When the La-Mg-Co compound La3Mg2Co [Cmmm] is calculated with r2SCAN, the electrons per atom (filled shells, La 5d) is 2.5, the band centre from the Fermi level (filled shells, La 5d) is -1.48 eV, the electrons per atom (filled shells, La 4f) is 0.2, the band centre from the Fermi level (filled shells, La 4f) is -1.15 eV, the electrons per atom (filled shells, Co 3d) is 7.9 and the band centre from the Fermi level (filled shells, Co 3d) is -1.70 eV.
When the Y-Ni-Cu compound YNi4Cu8 [I4/mmm] is calculated with r2SCAN, the elastic constant (C11) is 282 GPa, the elastic constant (C12) is 74.7 GPa, the elastic constant (C13) is 112 GPa, the elastic constant (C33) is 244 GPa, the elastic constant (C44) is 53.5 GPa and the elastic constant (C66) is 36.6 GPa.
When the Sr-Mg-Sn compound Sr2MgSn6 [P-3m1] is calculated with r2SCAN, the unscreened plasma energy of free electrons is 4.96 eV, the least unscreened plasma energy over polarisations is 3.29 eV, the lowest plasmon is 12.18 eV, the plasmonic quality −ε1/ε2 at 633 nm is 0.20, the sunlight absorbed by an opaque piece is 36 % and the daylight through a 10 nm film is 21 %.
When Ti8MoBi2 [C2/m] is calculated with r2SCAN, the mean Bader charge (Ti) is 0.65 e, the mean Bader charge (Mo) is -2.13 e and the mean Bader charge (Bi) is -1.54 e.